Cu6Ca2As5 in I4/mmm was studied in the RPA on formation and cohesion (on r2SCAN's orbitals), where its E_coh (RPA) equals 3.24 eV/atom.